1. amorphous Ge$_{17}$S$_{67}$Se$_{16}$: r²SCAN+rVV10 (remark: a learned potential made the glass) mass density (ρ) 2.692 g cm⁻³, modulus of elasticity in tension 10.3 GPa, average atomic coordination 2.34, average bond length 2.204 Å, ΔE$_{form}$ -0.0911 eV per atom
2. amorphous Al$_{16}$Co$_{7}$Zr$_{77}$: r2SCAN (remark: a learned potential made the glass) mass density (ρ) 6.178 g cm⁻³, average atomic coordination 12.2, average bond length 3.097 Å, ΔE$_{form}$ -0.0910 eV per atom